DFT-r2SCAN predicts that Mn incorporated on the Ni sublattice in CeNi2 in Fd-3m (1 in 16) has a cell length a of 7.115 angstrom, an average distance from the dopant site to its 6 nearest neighbors of 2.578 angstrom and a relative change in volume per atom of -0.209 %.